Y$_2$Sc (space group Cmcm) was studied in r²SCAN, where its intrinsic resistivity at 300 K equals 88.9 μΩ cm.